At the r2SCAN level, ordered PdIn<sub>0.5</sub>Al<sub>0.5</sub> (P4/mmm) shows an intermediate-to-maximum principal plasma frequency ratio of 1, a planar-surface α<sub>s</sub> of 32 %, a visible light transmission (VLT) at 200 nm film thickness of 0.00 %, a LSPR quality factor −ε′/ε″ (λ = 555 nm) of 0.00, a spectral reflectance at 555 nm of 43 % and a polarization-dependent reflectance difference (555 nm) of 15 points.
According to r2SCAN, NdPd2Sn2 (#129) has an atomic volume of 22 Å³/atom.
According to r²SCAN+rVV10, BiSc(BO<sub>3</sub>)<sub>2</sub> (R-3) has an a-axis lattice thermal conductivity at 300 K (r2SCAN, phonon BTE) of 5.26 W m-1 K-1, a b-axis κ<sub>l</sub> at T = 300 K obtained by solving the BTE with the r²SCAN functional of 5.26 W m-1 K-1, a lattice thermal conductivity along the c axis at 300 K (BTE, r2SCAN) of 4.06 W m-1 K-1, a phonon mean free path at which the normalized cumulative κ<sub>L</sub> reaches 0.5 (BTE with r2SCAN, T = 300 K) of 16.6 nm, a Tr(κ<sub>L</sub>)/3 of the isotopically pure material at 300 K (BTE, r2SCAN functional) of 4.93 W m-1 K-1 and a four-phonon scattering fraction for heat-carrying modes at 300 K from the Boltzmann transport equation with r2SCAN of 7.4 %.
At the r²SCAN+rVV10 level, CuAu-I ordered In<sub>0.5</sub>Ga<sub>0.5</sub>As (P-4m2) shows a shear elastic modulus of 36 GPa and a modulus of elasticity of 91 GPa.
According to r2SCAN, a (061) slab of Zr<sub>5</sub>Cu<sub>6</sub> (Cmmm) has a surface energy per unit area of 1.7 J m-2.
At the r²SCAN+rVV10 level, chalcopyrite copper aluminium disulphide shows a crystal density of 3.53 g/cm3, an energy relative to the most stable decomposition products of -53 meV per atom and an E<sub>coh</sub> per atom of 4.48 eV per atom. When it is measured, the density is 3.47 g/cm³ (chalcopyrite).
At the r2SCAN level, Ba<sub>5</sub>Pd<sub>2</sub>Au<sub>5</sub> (C2/m) shows an E<sub>form</sub> of -0.7 eV per atom.
At the HSE06 level, CuGeAsSe (R3m) shows a phonon MFP at 50% of cumulative κ<sub>L</sub> at 300 K from the HSE06 Boltzmann transport equation of 143.5 nm and a relative contribution of four-phonon processes to the scattering of heat-carrying modes at 300 K, from the Boltzmann transport equation with HSE06 of 13.4 %.